Calculated properties

crystal & space group & system & functional & remark & result \\
\hline
FeLiBr$_{4}$ & #82 & - & r2SCAN & - & heat of formation -1.18 eV per atom \\
MgCd3SeTe3 & R3m & - & GAM & - & harmonic mean of the directional hole effective masses 0.206 m_e; shear modulus (VRH average) 13.39 GPa; E$_{VRH}$ 35.11 GPa; C11 52.35 GPa; C12 22.24 GPa \\
Co4Ga3Ge & P4/mmm & -0.5% uniaxial strain along [110] & PBEsol & without LO-TO splitting & maximum zone-center phonon frequency (no LO-TO splitting) 246 cm^-1 \\
SnAuZr$_{4}$C$_{2}$ & #187 & - & PBEsol & - & bulk modulus 149 GPa \\